Simulation summary

Rb<sub>2</sub>KMg<sub>2</sub>Cl<sub>7</sub> (I4/mmm) by HSE06 -> calculated band gap 6.18 eV
BaIr<sub>2</sub>B<sub>2</sub> (Fddd) by r²SCAN -> mean Bader basin volume (Ba) 22.1 Å³, mean Bader basin volume (Ir) 20.1 Å³, mean Bader basin volume (B) 9.1 Å³
Y<sub>2</sub>PdAu (P4/mmm) by r²SCAN -> plasma frequency 5.93 eV, rms Fermi velocity 6.76 ×10⁵ m/s, resistivity times mean free path 9.82 ×10⁻¹⁶ Ω m², lowest plasma frequency 5.82 eV, highest plasma frequency 5.98 eV, resistivity times mean free path along best axis 9.71 ×10⁻¹⁶ Ω m²
Hg<sub>3</sub>MoSe<sub>2</sub>F<sub>6</sub> (P-1) by r2SCAN+U -> field gradient Vzz (Mo) -14.5 ×10²¹ V/m², field gradient's asymmetry (Mo) 0.15, quadrupole coupling size (Mo) 7.72 MHz, highest NQR line (Mo) 2.30 MHz, field gradient Vzz (Se) -14.0 ×10²¹ V/m², field gradient's asymmetry (Se) 0.62